| crystal | system | method | remark | result |
|---|---|---|---|---|
| the reaction Me-amd* + N2H4* → HMe-amd* + NH2NH* on Ir(111) | HMe-amd: N,N'-dimethylacetamidine, Me-amd: N,N'-dimethylacetamidinate | optB88-vdW//rev-vdW-DF2 | the same calculation in rev-vdW-DF2 missed its lab check; the barrier may be too low, as DFT didn't follow the whole path | activation energy relative to the separately adsorbed reactants 0.66 eV |
| OH-terminated α-cristobalite SiO2(101) bearing 4.9 single Si–OH groups per square nanometer | O atom (in C8H21HfO4; bonded to H, C and Hf; donating an H bond to O) of reacted Hf(OEt)4 (turned into C8H21HfO4 (with H from the slab, on O)), coverage 0.61 × 10¹⁴ cm⁻² | r2SCAN ΔSCF on r2SCAN+rVV10 geometries | its lab check passed, but had no case like this; other products may be lower | O 1s binding energy (referenced to the vacuum level of the adsorbate-free surface, calibrated to one measured line) 538.83 eV; ΔBE(O 1s) vs. the substrate peak 0.86 eV; O 1s BE shift from the substrate line (initial-state part only) 0.75 eV; final-state (screening) contribution to the O 1s binding energy shift from the substrate line 0.11 eV |